DFT results

Crystal & Space group & System & Functional & Remark & Result & lab value \\
\hline
magnesium cadmium zinc selenide MgCd₂ZnSe₄ & #8 & - & PBEsol & - & hole effective mass (harmonic mean over directions) 0.247 mₑ & - \\
BaFCl & #129 & ε_biax = -1% in the (100) plane & GLLB-SC & - & hole effective mass (harmonic mean over directions) 1.838 mₑ & - \\
potassium palladium carbide K₂PdC₂ & #164 & - & rSCAN & doubtful & hole effective mass (harmonic mean over directions) 0.756 mₑ & - \\
magnesium cadmium telluride Mg₂Cd₃Te₅ & #160 & +2% [0001] uniaxial strain & r2SCAN & - & hole effective mass (harmonic mean over directions) 0.320 mₑ; strain-induced change in total energy 2.022 meV/atom; uniaxial stress (tension positive) 1.008 GPa & - \\
Zn₄SnSiO₈ & #216 & +1.2% [110]/[001] shear strain & r2SCAN & doubtful & hole effective mass (harmonic mean over directions) 2.371 mₑ & - \\
Mg₆PAs₃ & #166 & - & PBEsol & - & hole effective mass (harmonic mean over directions) 0.478 mₑ & - \\
Zn₂TeSe & #156 & - & PBE & - & hole effective mass (harmonic mean over directions) 0.203 mₑ & - \\
willemite-II Si₃N₄ & - & - & PBEsol & doubtful & hole effective mass (harmonic mean over directions) 1.323 mₑ & - \\
paraelectric LiNbO₃ & #167 & +1% [1-100] uniaxial strain & optB88-vdW & doubtful & hole effective mass (harmonic mean over directions) 1.804 mₑ & - \\
HfGe₂Si₃N₈ & #5 & ε_biax = -3% in the (001) plane & rSCAN & doubtful & hole effective mass (harmonic mean over directions) 1.401 mₑ & - \\
Sr₂H₃I & #164 & [1-100] axis strained by +2%, remaining dimensions unchanged & LDA & - & hole effective mass (harmonic mean over directions) 0.270 mₑ; strain-induced change in total energy 1.471 meV/atom; uniaxial stress (tension positive) 1.528 GPa & - \\
cesium rubidium barium chloride CsRbBa₂Cl₆ & #123 & - & PW91 & doubtful & hole effective mass (harmonic mean over directions) 2.857 mₑ & - \\
double perovskite Ca₂TiSiO₆ & - & - & PBEsol & - & hole effective mass (harmonic mean over directions) 1.030 mₑ & - \\
lead zirconium titanium oxide Pb₂ZrTiO₆ & #38 & +2% [100] uniaxial strain & PBEsol+U & - & hole effective mass (harmonic mean over directions) 0.542 mₑ & - \\
In₂GaAlAs₂P₂ & #25 & +4.5% [100]/[010] shear strain & r2SCAN & - & hole effective mass (harmonic mean over directions) 0.196 mₑ & - \\
magnesium zinc oxide Mg₃ZnO₄ & #65 & [010] axis strained by -2.4%, remaining dimensions unchanged & LAK & doubtful & hole effective mass (harmonic mean over directions) 1.374 mₑ & - \\
ZrSi₂O₆ & #21 & pressurized to 6 GPa & r2SCAN & doubtful & hole effective mass (harmonic mean over directions) 1.704 mₑ & - \\
Ag2InGaS4 & I-4 & +5.4% shear strain between [001] and [100] & mBJ & - & hole effective mass (harmonic mean over directions) 0.932 mₑ & - \\
Zn₃SSeTe & #156 & - & PBE & - & hole effective mass (harmonic mean over directions) 0.207 mₑ & - \\
KH₂PO₃S & #8 & ε_biax = +2% in the (100) plane & rSCAN & doubtful & hole effective mass (harmonic mean over directions) 7.244 mₑ & - \\
tin silicide SnSi₁₁ & #8 & - & GFN1-xTB (tight binding) & - & hole effective mass (harmonic mean over directions) 0.255 mₑ & - \\
zincblende InP & - & - & PBEsol & - & hole effective mass (harmonic mean over directions) 0.113 mₑ & hole mass = 0.6 m_e (300 K) \\
Cu4AlGa3O8 & P-3m1 & - & PBEsol & doubtful & hole effective mass (harmonic mean over directions) 1.768 mₑ & - \\
scandium lanthanum aluminum oxide ScLa₂AlO₆ & #146 & - & PBEsol & - & hole effective mass (harmonic mean over directions) 1.892 mₑ & - \\
TiSi₂O₆ & #5 & - & RPBE & - & hole effective mass (harmonic mean over directions) 2.886 mₑ & - \\
yttrium aluminum nitride YAlN₂ & #166 & - & PBE & - & hole effective mass (harmonic mean over directions) 0.445 mₑ; Voigt–Reuss–Hill shear modulus 87.72 GPa; Hill-averaged Young's modulus 227.4 GPa; elastic stiffness c11 329.2 GPa; elastic stiffness c12 133.8 GPa & - \\
lutetium aluminum oxide LuAl₃O₆ & #146 & ε_biax = +0.75% in the (11-20) plane & PBE & doubtful & hole effective mass (harmonic mean over directions) 2.424 mₑ & - \\
InB₅Al₂N₈ & #119 & - & PBEsol & doubtful & hole effective mass (harmonic mean over directions) 0.882 mₑ & - \\
Cd₃ZnS₃Se & #6 & +0.75% [010] uniaxial strain & LDA & - & hole effective mass (harmonic mean over directions) 0.313 mₑ; strain-induced change in total energy 0.205 meV/atom; uniaxial stress (tension positive) 0.374 GPa & - \\
titanium oxide TiO₂ & #227 & pressurized to 1.5 GPa & GLLB-SC & doubtful & hole effective mass (harmonic mean over directions) 1.615 mₑ & TiO2 (anatase, I41/amd) at ambient pressure: hole mass = 0.8 m_e (298 K) \\
HfTi₂SiO₈ & #47 & - & PBEsol & - & hole effective mass (harmonic mean over directions) 2.312 mₑ & - \\
copper scandium gallium oxide Cu₂ScGaO₄ & #164 & - & RPBE & doubtful & hole effective mass (harmonic mean over directions) 1.247 mₑ & - \\